formula & symmetry & functional & N_4d(EF) of Sr in states/(eV·Sr atom) & N_5d(EF) of La in states/(eV·La atom) & N_4f(EF) of La in states/(eV·La atom) & N_4d(EF) of Rh in states/(eV·Rh atom) \\
\hline
Sr2LaRh & P4/nmm, no. 129 & r2SCAN meta-GGA & 0.47 & 0.46 & 0.045 & 0.11 \\